- five-coordinate site of α-AlF3(01-12), top Al atom (originally bonded to 5 F) carrying 2 OiPr (the surface has 2 F fewer), 1.92 nm² cell: r2SCAN+rVV10 (remark: a state may be metastable) Bader charge of the Al atom 2.64 e, total ligand charge from Bader analysis -1.60 e, outward relaxation of the Al atom 0.17 Å, shortest bond length between the Al atom and the surface 1.77 Å, number of bonds anchoring the aluminum atom to the surface that remain 4